DFT results

r2SCAN+rVV10 gives the reaction Al* + 3 F* + 3 HCOOH(g) → Al vacancy + Al(HCOO)3(g) + 3 HF(g) at a top Al atom (originally bonded to 3 O and 3 F) on F-terminated α-Al2O3(0001) (15.3 F/nm²) (1.37 nm² cell) (remark: this method missed its lab check on which materials etch) an energy of the overall reaction per atom removed of 4.65 eV.
rev-vdW-DF2//r2SCAN+rVV10 predicts that the reaction Al* + 3 F* + SiBr4(g) → Al vacancy + AlF2Br(g) + SiFBr3(g) at a top Al atom (originally bonded to 5 F) on α-AlF3(01-12) at its fivefold site (1.92 nm² cell) (remark: r2SCAN+rVV10 missed its lab check on which materials etch) has an energy of the overall reaction per atom removed of 4.52 eV.
HSE06-D3(BJ)//r2SCAN+rVV10 gives the etch reaction ZrF4(s) + 2 CH3OH(g) → ZrF2(OCH3)2(g) + 2 HF(g) of bulk solid phase of ZrF4 (C2/c) (remark: only r2SCAN+rVV10 has a lab check's verdict) an energy of the overall reaction per atom removed of 3.02 eV.